First-principles data

According to r2SCAN, an O atom (bonded to 1 In and 3 Zn; 2.56 Å from the defect) at an O vacancy (charge +2; the missing O was bonded to 3 In and 1 Zn; nearest metals In at 2.2 Å, Zn at 2.3 Å, In at 2.4 Å, In at 2.6 Å and Ga at 3.1 Å) in a-InGaZnO4 (remark: not checked against measurements; a learned potential made the glass; without the cell's charged background, about 0.2 eV higher per unit of positive charge; with the core hole its sign may differ) has an initial-state contribution to the O 1s binding energy shift from the average over O atoms in the defect-free film of 0.58 eV and an O 1s BE shift (initial state only, same atom, defective minus pristine) of 0.66 eV. At the r²SCAN on HSE06 geometries level, a complex of hydrogen at an interstitial site and an arsenic atom occupying a silicon lattice site in α-quartz SiO2 (charge -1, spin 1/2, about C1 symmetry, nucleus: O with 1 Si at 1.58 Å and 1 As at 1.92 Å, 1.92 Å from the atom with the most spin) (remark: this charge is never the stable one; the sign means little, as η is near 1) shows an eQV_zz/h at the ¹⁷O nucleus of -3.39 MHz.